Computed values

| compound | space group | theory | result | measured |
|---|---|---|---|---|
| NpCe₂Tl₃Se₆ | C2/m, no. 12 | HSE06 | theoretical direct gap Eg^dir 2.49 eV | - |
| Pt₂Pd₄Sr | I4/mmm, no. 139 | r2SCAN | interband part of Im ε(ω) at a photon energy of 0.5 eV 76; interband part of Im ε(ω) at a photon energy of 0.75 eV 34; interband part of Im ε(ω) at a photon energy of 1 eV 28; interband part of Im ε(ω) at a photon energy of 1.25 eV 26; interband part of Im ε(ω) at a photon energy of 1.5 eV 22; interband part of Im ε(ω) at a photon energy of 2 eV 16 | - |
| Bi₂K₂RbCs₃ | P3m1, no. 156 | r²SCAN+rVV10 | enthalpy of formation -0.5 eV/atom | - |
| TiZrSb | Pnma, no. 62 | r2SCAN | 5p orbital population per Sb atom (occupied states) 3.7; band center ε_5p − EF of occupied Sb states -3.87 eV | - |
| GaIn₂Ni₉ | P4/mmm, no. 123 | r2SCAN | volume 12 Å³/atom | - |
| SnY₃Te₂ | Immm, no. 71 | r²SCAN+rVV10 | N(EF) 0.31 per eV per atom | - |
| pentafluorophenylsilver | Cmcm, no. 63 | r²SCAN+rVV10 | me* (DOS) 5.4 mₑ; effective density of states at the conduction band edge at room temperature 3.2e+20 per cm³; energy separation to the next conduction band 0.00 eV; effective mass of a hole (m*h) 1.0 mₑ; density-of-states mass md* for holes 1.5 mₑ; effective density of states for holes at room temperature 4.8e+19 per cm³ | - |
| CaPt3Ga6 | P21/m | r2SCAN | bandgap calculated with spin–orbit coupling (SOC) 0.00 eV | - |
| Mg8Ni2Rh | C2/m | r2SCAN | intraband plasma frequency 4.49 eV; RMS Fermi velocity 5.90 ×10⁵ m/s; product of resistivity and mean free path 15.2 ×10⁻¹⁶ Ω m²; plasma frequency along the direction where it is lowest 4.08 eV; ωp,max 4.69 eV; ρ0λ along the best axis 13.9 ×10⁻¹⁶ Ω m² | - |
| HfTiZn4 | F-43m | r2SCAN | 11 component of the elastic stiffness tensor in Voigt notation 217 GPa; 12 component of the elastic stiffness tensor in Voigt notation 71.7 GPa; 44 component of the elastic stiffness tensor in Voigt notation 81.2 GPa | - |
| IrTi₃O | Cmcm, no. 63 | r2SCAN | unscreened free-carrier plasma energy ħω_p 3.24 eV; minimum unscreened plasma energy over polarizations 2.84 eV; lowest-energy plasmon 14.59 eV; absorptance averaged over the solar spectrum in the opaque limit 43 %; T_lum (film thickness 10 nm) 22 %; spectral extent of optical hyperbolicity 0.00 eV | - |
| ThKF₅ | C2/c, no. 15 | HSE06 | theoretical electronic band gap 9.2 eV | - |
| Ag₂Cu | I4/mmm, no. 139 | r2SCAN | interband part of Im ε(ω) at a photon energy of 0.5 eV 15; interband part of Im ε(ω) at a photon energy of 0.75 eV 12; interband part of Im ε(ω) at a photon energy of 1 eV 5.7; interband part of Im ε(ω) at a photon energy of 1.25 eV 2.4; interband part of Im ε(ω) at a photon energy of 1.5 eV 1.4; interband part of Im ε(ω) at a photon energy of 2 eV 1.8 | - |
| Co₁₀Sr₁₂O₂₇ | P1, no. 1 | r²SCAN+U | me* (DOS) 17 mₑ; effective density of states at the conduction band edge at room temperature 1.8e+21 per cm³; ΔE to next CB (same spin) 0.15 eV; separation between the spin-up and spin-down conduction band minima 0.01 eV; effective mass of a hole (m*h) 27 mₑ; density-of-states mass md* for holes 13 mₑ | - |
| ZrCu₂Na₂S₄ | C2/m, no. 12 | r2SCAN | ratio of bulk modulus to shear modulus 2.36; longitudinal wave velocity 4.64 km/s; S-wave velocity VS 2.42 km/s; Debye-averaged speed of sound 2.70 km/s; characteristic Debye temperature Θ 304 K; theoretical minimum κL 0.75 W/(m·K) | - |
| AlPd₄Ca₂Ge₃ | P4̄m2, no. 115 | r2SCAN | average Ca Bader charge 1.44 e; average Pd Bader charge -1.05 e; average Al Bader charge 1.59 e; average Ge Bader charge -0.08 e | - |
| K2Na2F5 | C2/m | r2SCAN | volume 16 Å³/atom | - |
| BeLi₄I₆ | Cc, no. 9 | r²SCAN+rVV10 | volume 32 Å³/atom | - |
| KBaI2Br | Cmcm | r²SCAN+rVV10 | theoretical smallest same-k valence-to-conduction gap with SOC 3.90 eV | - |
| BiLi₃O₄ | P4₂/mnm, no. 136 | r2SCAN | me* (DOS) 0.57 mₑ; effective density of states at the conduction band edge at room temperature 1.1e+19 per cm³; energy separation to the next conduction band 0.48 eV; effective mass of a hole (m*h) 3.8 mₑ; density-of-states mass md* for holes 11 mₑ; effective density of states for holes at room temperature 9.4e+20 per cm³ | - |
| Pd₇GeSb₂ | I4/mmm, no. 139 | r2SCAN | bulk modulus B0 146 GPa | - |
| InV₃Sb₅ | P6/mmm, no. 191 | r2SCAN | TCW -521 K | - |
| TlAg2IF2 | P21/m | r2SCAN | 5p orbital population per I atom (occupied states) 5.4; mean energy of the filled iodine 5p states measured from the valence band edge -2.61 eV; 2p orbital population per F atom (occupied states) 5.7; mean energy of the filled fluorine 2p states measured from the valence band edge -3.91 eV | - |
| SnPd₂Sr | Pnma, no. 62 | r2SCAN | Fermi-level DOS projected onto Sr 4d orbitals (per eV per Sr atom) 0.34; Fermi-level DOS projected onto Pd 4d orbitals (per eV per Pd atom) 0.23; Fermi-level DOS projected onto Sn 5s orbitals (per eV per Sn atom) 0.038; Fermi-level DOS projected onto Sn 5p orbitals (per eV per Sn atom) 0.68 | - |
| Rb4BaU3O12 | Im-3m | r2SCAN | U–O nearest-neighbor distance 1.91 Å; Ba–O nearest-neighbor distance 2.54 Å; Rb–O nearest-neighbor distance 3.14 Å | - |
| Co₃Na₅F₁₂ | P6̄2m, no. 189 | r²SCAN+U | net magnetization 0.5 μB per atom | - |
| Ba2SrIr | Cmcm | r²SCAN+rVV10 | intraband plasma frequency 2.43 eV; RMS Fermi velocity 3.76 ×10⁵ m/s; product of resistivity and mean free path 32.5 ×10⁻¹⁶ Ω m²; plasma frequency along the direction where it is lowest 1.74 eV; ωp,max 3.14 eV; ρ0λ along the best axis 19.7 ×10⁻¹⁶ Ω m² | - |
| Ga₄Cu₃IrSr₂ | P4̄m2, no. 115 | r2SCAN | 5d orbital population per Ir atom (occupied states) 8.2; band center ε_5d − EF of occupied Ir states -2.62 eV; 3d orbital population per Cu atom (occupied states) 9.7; band center ε_3d − EF of occupied Cu states -3.23 eV; 4s orbital population per Ga atom (occupied states) 1.4; band center ε_4s − EF of occupied Ga states -6.35 eV | - |
| C₁₀H₆O₆ | C2/c, no. 15 | HSE06 | theoretical direct gap Eg^dir 3.24 eV; bandgap calculated with spin–orbit coupling (SOC) 3.22 eV | - |
| nickel chromite | Ima2, no. 46 | HSE06 | theoretical direct gap Eg^dir 3.71 eV | NiCr2O4 (spinel, Fd-3m): optical gap = 1.8 eV (ceramic, 298 K, UV-Vis absorption) |
| PtNi₃O₆ | R3, no. 146 | r²SCAN+U | volume 10 Å³/atom | - |
| HgSb2 | I41/amd | r²SCAN+rVV10 | Vzz at the Sb nucleus -11.9 ×10²¹ V/m²; asymmetry parameter of the electric field gradient at Sb 0.33; modulus of the antimony nuclear quadrupole coupling e²Qq/h 156 MHz; highest NQR transition frequency for Sb 45.9 MHz | - |